First-principles data

CdHg$_3$Se$_3$S (R3m) | AM05 (remark: doubtful: it includes the strain energy of another functional's geometry) | enthalpy of mixing ΔH$_{mix}$ from the P-43m end members CdHg$_3$Se$_4$ and CdHg$_3$S$_4$ 3.910 meV/atom